Task: estimate the DFT (PBEsol) result for Ti2RhAl3 (space group P3m1) (remark: without LO-TO splitting).
Answer: top optical phonon 346 cm-1

Task: estimate the DD-RSH-CAM result for K2NaNbO8 (space group I-42m).
Answer: computed band gap 7.49 eV

Q: What does PET-OMat-S (machine-learned potential) give for MgHf2Au3 (space group P4/mmm) (at 10 GPa) (remark: without LO-TO splitting)?
A: The top optical phonon is 275 cm-1.

Task: estimate the r2SCAN+D4 result for Al5P2AsN2 (space group I-4m2).
Answer: lowest optical phonon at the zone centre (negative if imaginary) 86.33 cm⁻¹, mean electronic relative permittivity 7.112, long-wavelength refractive index (mean over directions) 2.667 and birefringence (extraordinary less ordinary index) 0.096

Q: What does HSE06 hybrid DFT give for NaTlSe$_{2}$S (space group #8) (remark: doubtful: it includes the strain energy of another functional's geometry)?
A: The energy of mixing from NaTlS3 and NaTlSe3 in the Cm structure is 11.84 meV/atom.

Q: What does DFT-LDA give for RuPt$_{2}$ (space group #139)?
A: The density of states within about 0.2 eV of the Fermi level is 1.155 states/eV per atom and the mean Fermi velocity is 3.345 10⁵ m/s.

Task: estimate the HSE06+D3 result for aluminium monosulfide (AlS) (space group #194) (at 1.5 GPa).
Answer: computed band gap 2.26 eV

Task: estimate the DFT (PBEsol) result for CsIrTe$_{2}$ (space group #166) ([0001] axis strained uniaxially by +1.5%) (remark: doubtful).
Answer: static permittivity 16.2

Task: estimate the DFT (PBEsol) result for ordered Cs$_{2}$PtSTe$_{0.5}$Se$_{0.5}$ (space group #8).
Answer: lattice constant a 8.577 Å, lattice constant b 10.63 Å, lattice constant c 7.593 Å, density 6.389 g/cm³, mean distance to the nearest neighbour 2.854 Å and β of the conventional cell 116.5 °

Q: What does evGW@r2SCAN give for BaCa2Se2S (space group Imm2)?
A: The computed band gap is 4.11 eV.

Task: estimate the PET-MAD-S 1.6 (machine-learned potential) result for AgMg$_{2}$AlS$_{4}$ (space group #121).
Answer: lowest optical phonon at the zone centre (negative if imaginary) 64.98 cm⁻¹, mean lattice thermal conductivity at 300 K 3.582 W/(m K), lattice thermal conductivity across the c axis at 300 K 3.486 W/(m K), lattice thermal conductivity along the c axis at 300 K 3.775 W/(m K) and mean lattice thermal conductivity at 300 K with a single isotope of each element 3.622 W/(m K)

Task: estimate the TPSS result for YScGe$_{2}$ (space group #38).
Answer: density of states within about 0.2 eV of the Fermi level 0.507 states/eV per atom and mean Fermi velocity 4.537 10⁵ m/s